Computed values

Within HSE06, TiRh3B (Pm-3m) (remark: doubtful: it includes the strain energy of another functional's geometry) is found to have a formation energy per atom of -0.71 eV atom⁻¹. NiAg2In3 (P3m1) was studied in PBEsol, where its formation energy per atom equals 0.12 eV atom⁻¹.